In2Zr3Te6 [C2/m]; r²SCAN+rVV10; width of hyperbolic range 0.30 eV; mean interband ε2 from 800 to 2500 nm 9.1
CoSn3Sr [I4mm]; DFT-r2SCAN; mean Bader charge (Sr) 1.36 e; mean Bader charge (Co) -0.57 e; mean Bader charge (Sn) -0.26 e
Sr5Fe3W2O15 [I4/m]; DFT-HSE06; calculated band gap 0.00 eV
Mn2O9Sr3Zr [P-3m1]; r²SCAN+U; calculated least direct gap 2.15 eV
Ta3W [Cmcm]; DFT-r2SCAN; volume 17.4 Å³/atom
Ag3Te [Pm-3m]; DFT-r2SCAN; interband ε2 (3 eV) 10; interband ε2 (5 eV) 5.3
Cd3MgTe4 [Amm2]; r²SCAN+rVV10; mean electron effective mass 0.13 m_e
AlCMnV [P-3m1]; DFT-r2SCAN; unscreened plasma energy of free electrons 3.41 eV; least unscreened plasma energy over polarisations 2.06 eV; lowest plasmon 13.39 eV; sunlight absorbed by an opaque piece 49 %; daylight through a 10 nm film 24 %; width of hyperbolic range 0.00 eV
BCu2Pt6 [Fm-3m]; DFT-r2SCAN; states at the Fermi level per eV per atom of its element (Pt 5d) 0.94; states at the Fermi level per eV per atom of its element (Cu 3d) 0.24; states at the Fermi level per eV per atom of its element (B 2p) 0.23
AuN3Zr4 [P6_3/mmc]; DFT-r2SCAN; plasma frequency 3.69 eV; rms Fermi velocity 4.50 ×10⁵ m/s; resistivity times mean free path 17.9 ×10⁻¹⁶ Ω m²; lowest plasma frequency 2.67 eV; highest plasma frequency 4.11 eV; resistivity times mean free path along best axis 14.7 ×10⁻¹⁶ Ω m²
CrRh4Ru [C2/m]; DFT-r2SCAN; resistivity times mean free path along worst axis 7.86 ×10⁻¹⁶ Ω m²; spin polarisation of current 44 %
CaN4Sr2W [Pmn2_1]; DFT-r2SCAN; calculated least direct gap with spin-orbit coupling 2.57 eV
Br2F5K3V2 [I4/mmm]; r²SCAN+U; energy above hull 39 meV/atom; density 3.56 g/cm³
Ag3CuO2 [R-3m]; DFT-HSE06; calculated least direct gap 1.27 eV; calculated band gap with spin-orbit coupling 1.24 eV
Cs3AgHg2F9 [P-3m1]; DFT-r2SCAN; states at Fermi level with spin-orbit coupling 0.14 per eV per atom
Fr3MnF6 [I4/mmm]; r²SCAN+U; electron mass (in the ab plane) 2.1 m_e
C17H15ClCuN2O2 [P-1]; r²SCAN+rVV10; mean Bader charge (N) -1.32 e; mean Bader charge (H) 0.08 e; mean Bader charge (Cu) 1.17 e; mean Bader charge (C) 0.20 e; mean Bader charge (O) -1.19 e; mean Bader charge (Cl) -0.76 e
suredaite (PbS3Sn); DFT-HSE06; calculated least direct gap 1.65 eV; calculated band gap with spin-orbit coupling 1.56 eV; calculated least direct gap with spin-orbit coupling 1.61 eV; vs experiment: band gap 1.05 eV (orthorhombic)
SbS2 [P21]; r²SCAN+rVV10 shifted to the HSE06 gap; refractive index at 589 nm (along b) 3.42; refractive index at 589 nm (nearly perpendicular to the bc plane) 3.93; refractive index at 589 nm (at 7° from c) 4.09
Pd5Ti4Zr [P4/mmm]; DFT-r2SCAN; states at the Fermi level per eV per atom of its element (Zr 4d) 0.91; states at the Fermi level per eV per atom of its element (Ti 3d) 1.22; states at the Fermi level per eV per atom of its element (Pd 4d) 0.28
C14H18CuIN4S2 [C2/c]; r²SCAN+rVV10; nearest neighbours (H–C) 1.08 Å; nearest neighbours (N–C) 1.32 Å; nearest neighbours (C–S) 1.75 Å; nearest neighbours (N–Cu) 1.97 Å; nearest neighbours (Cu–I) 2.53 Å
manganese carbodiimide [R-3m]; DFT-r2SCAN; electrons per atom (filled shells, Mn 3d) 5.2; band centre from the valence band top (filled shells, Mn 3d) -2.36 eV; electrons per atom (filled shells, C 2p) 1.9; band centre from the valence band top (filled shells, C 2p) -6.33 eV; electrons per atom (filled shells, N 2p) 4.1; band centre from the valence band top (filled shells, N 2p) -5.16 eV
La2Ni4PtAs3 [P-4m2]; DFT-r2SCAN; states at Fermi level with spin-orbit coupling 0.72 per eV per atom
InMg2Sn2Sr [P-3m1]; DFT-r2SCAN; mean Bader charge (Sr) 1.38 e; mean Bader charge (Mg) 1.46 e; mean Bader charge (In) -0.53 e; mean Bader charge (Sn) -1.89 e
Ir3Sc2Y [P4/mmm]; DFT-r2SCAN; mean Bader charge (Y) 1.66 e; mean Bader charge (Sc) 1.64 e; mean Bader charge (Ir) -1.65 e
Sr8Pd2Au [C2/m]; DFT-r2SCAN; states at Fermi level with spin-orbit coupling 0.65 per eV per atom
Ag4GeTe4 [Cmcm]; r²SCAN+rVV10; band centre from the Fermi level (filled shells, Te 5s) -11.64 eV; electrons per atom (filled shells, Te 5p) 4.5; band centre from the Fermi level (filled shells, Te 5p) -3.05 eV
In4LaSc2Y [R-3m]; DFT-r2SCAN; elastic constant (C11) 112 GPa; elastic constant (C12) 44.5 GPa; elastic constant (C13) 30.1 GPa; elastic constant (C33) 125 GPa; elastic constant (C44) 19.8 GPa; elastic constant (C14) -19.4 GPa
Tl2UGeSe4 [P2/m]; r²SCAN+rVV10; largest spin moment within a sphere 2.00 μB
Au2CoIrLa5 [Cmc2_1]; DFT-r2SCAN; states at the Fermi level 0.78 per eV per atom
Co3Dy4Ga16 [P4/mmm]; DFT-r2SCAN; plasma frequency 2.74 eV; rms Fermi velocity 5.65 ×10⁵ m/s; resistivity times mean free path 39.4 ×10⁻¹⁶ Ω m²; lowest plasma frequency 1.56 eV; highest plasma frequency 3.17 eV; resistivity times mean free path along best axis 30.2 ×10⁻¹⁶ Ω m²
Cu2Si [Cm]; DFT-r2SCAN; permittivity at 633 nm (ε1) -8.8; permittivity at 633 nm (ε2) 27